{"compound": "gas-phase reaction CoCp(CO)(CNMe) → CoCp(CNMe) + CO", "system": "CNMe: methyl isocyanide", "method": "CCSD(T)//PBE0-D3(BJ)", "remark": "a large T1 diagnostic", "bond dissociation enthalpy at 298 K [kJ/mol]": 176.0}
{"compound": "gas-phase reaction TaO(OMe)3 → TaO(OMe)2 + OMe", "method": "r2SCAN-D4//PBE0-D3(BJ)", "remark": "not checked against measurements", "bond dissociation enthalpy at 298 K [kJ/mol]": 459.4}
{"compound": "gas-phase reaction MnCp(CO)2(PMe3) → MnCp(CO)(PMe3) + CO", "method": "ωB97M(2)//PBE0-D3(BJ)", "remark": "this method missed its lab check; far from the other functionals", "bond dissociation enthalpy at 298 K [kJ/mol]": 321.8}
{"compound": "gas-phase reaction PH2(CF3) → PH2 + CF3", "method": "ωB97M(2)//PBE0-D3(BJ)", "bond dissociation enthalpy at 298 K [kJ/mol]": 307.6}
{"compound": "the gas-phase reaction GeMe3(NMe2) → GeMe3 + NMe2", "method": "PBE0-D3(BJ)", "remark": "not checked against measurements", "bond dissociation enthalpy at 298 K [kJ/mol]": 301.0, "reaction entropy at 298 K and 1 bar [J/(mol K)]": 187}
{"compound": "gas-phase reaction GeMe(OMe)3 → GeMe(OMe)2 + OMe", "method": "ωB97M-V//PBE0-D3(BJ)", "remark": "not checked against measurements", "bond dissociation enthalpy at 298 K [kJ/mol]": 379.9, "Gibbs energy of reaction at 298 K and 1 bar [kJ/mol]": 327, "Gibbs energy of reaction at 500 K and 1 bar [kJ/mol]": 289, "Gibbs energy of reaction at 700 K and 1 bar [kJ/mol]": 251}
{"compound": "gas-phase reaction AlMe2Cl(NHMe2) → AlMe2Cl + HNMe2", "method": "r2SCAN-D4//PBE0-D3(BJ)", "remark": "this method missed its lab check", "bond dissociation enthalpy at 298 K [kJ/mol]": 135.1}
{"compound": "gas-phase reaction Ga(NHMe)3 → Ga(NHMe)2 + NHMe", "method": "ωB97M(2)//PBE0-D3(BJ)", "remark": "not checked against measurements", "bond dissociation enthalpy at 298 K [kJ/mol]": 345.7}
{"compound": "the gas-phase reaction AlI3 → AlI2 + I", "method": "ωB97M(2)//PBE0-D3(BJ)", "remark": "not checked against measurements", "bond dissociation enthalpy at 298 K [kJ/mol]": 324.3}
{"compound": "gas-phase reaction Mg(NEtMe)2 → Mg(NEtMe) + NEtMe", "method": "CCSD(T)//PBE0-D3(BJ)", "remark": "not checked against measurements", "bond dissociation enthalpy at 298 K [kJ/mol]": 297.8}
{"compound": "gas-phase reaction Nb(NtBu)(OH)3 → Nb(NtBu)(OH)2 + OH", "method": "ωB97M(2)//PBE0-D3(BJ)", "remark": "not checked against measurements", "bond dissociation enthalpy at 298 K [kJ/mol]": 493.0}
{"compound": "gas-phase reaction Ir(acac)(chd) → Ir(acac) + chd", "system": "acac: acetylacetonato, chd: 1,3-cyclohexadiene", "method": "PBE0-D3(BJ)", "remark": "not checked against measurements", "bond dissociation enthalpy at 298 K [kJ/mol]": 412.6, "reaction entropy at 298 K and 1 bar [J/(mol K)]": 196}